Computed values

| Crystal | Space group | Case | Theory | Remark | Overall reaction energy, normalized per atom removed [eV] |
|---|---|---|---|---|---|
| F-covered monoclinic ZrO2(-111), 18.0 F atoms/nm² | - | reaction Zr* + 4 F* + 2 H2(g) → Zr vacancy + ZrH2F2(g) + 2 HF(g) at a top Zr atom (originally bonded to 6 F; already out on the surface, 6.4 Å from its lattice site), on a reconstructed surface, cell area 1.33 nm² | r2SCAN+rVV10 | this method missed its lab check on which materials etch; the surface has many rebuilt forms, and lower ones may exist; the surface is metastable, as it has a lower form | 7.16 |
| 6-fold site of α-AlF3(01-12) | - | reaction Al* + 3 F* + 3 CH3SH(g) → Al vacancy + Al(SCH3)3(g) + 3 HF(g) at a top Al atom (originally bonded to 6 F), in-plane supercell area: 1.92 nm2 | HSE06-D3(BJ)//r2SCAN+rVV10 | r2SCAN+rVV10 missed its lab check on which materials etch | 7.25 |
| solid ScF3 | Pm-3m | etch reaction ScF3(s) + 3 NH3(g) → Sc(NH2)3(g) + 3 HF(g) | ωB97M-V//r2SCAN+rVV10 | only r2SCAN+rVV10 has a lab check's verdict | 7.83 |